DFT results

Formula, Space group, Case, Functional, Calculated band gap [eV]
Al2In3As3Sb2, R3m, -, r2SCAN+SOC, 0.00
SrLa2Hg3, P4/mmm, +1.5% shear strain between [100] and [001], vdW-DF2, 0.00